Calculated properties

A (010)-oriented surface of As1 Ru1 Te1 (P21/c) was studied in r²SCAN, where its surface energy γ equals 1.12 J/m².
Within r²SCAN, the (102) surface of Sc3CoGe2 (Pnma) is found to have a surface energy γ of 1.42 J/m².
Within r²SCAN, the (51-3) surface of Ni4Au2Si7 (C2/m) (no spin) is found to have a surface energy γ of 1.48 J/m².
A (10-14)-oriented surface of As1 Bi1 Sn1 Zn1 (R3m) was studied in RPBE, where its surface energy γ equals 0.20 J/m².
A (001)-oriented surface of Ag2 Al1 In1 Se2 Te2 (C2) was studied in r2SCAN+rVV10, where its surface energy γ equals 0.45 J/m².
The (0001) surface of IrS2 (P-3m1) was studied in r²SCAN, where its surface energy γ equals 0.07 J/m².
A (01-18)-oriented surface of rhombohedral lanthanum ferrite (R-3c) was studied in r2SCAN+U, where its surface energy γ equals 1.33 J/m².
Within r²SCAN, a (10-12)-oriented surface of C1 Si1 Ti2 (P63/mmc) is found to have a surface energy γ of 2.41 J/m².
Within r²SCAN, a (11-20)-oriented surface of Fe3 Ge1 Mn2 (P63/mmc) is found to have a surface energy γ of 1.66 J/m².
Within r²SCAN, a (112)-oriented surface of Ga3 Nb1 Ni12 (P4/mmm) is found to have a surface energy γ of 2.30 J/m².
Within r2SCAN+rVV10, a (100)-oriented surface of ordered Si2Te0.5S0.5 (P21/m) is found to have a surface energy γ of 0.19 J/m².
Within r²SCAN, a (10-10)-oriented surface of Fe1 Ga1 O6 Te1 (P-31c) is found to have a surface energy γ of 1.06 J/m².
A (100)-oriented surface of Ba6 Ga2 O10 (I4/m) was studied in r²SCAN, where its surface energy γ equals 0.65 J/m².
Within r²SCAN, the (201) surface of Y(SeH)2Br (P21/m) is found to have a surface energy γ of 0.08 J/m².
A (041)-oriented surface of Ga1 Sb2 Sm1 (C2221) was studied in r2SCAN+rVV10, where its surface energy γ equals 0.89 J/m².
A (101)-oriented surface of defect chalcopyrite cadmium thiogallate was studied in r2SCAN+rVV10 (remark: may be polar), where its surface energy γ equals 0.68 J/m².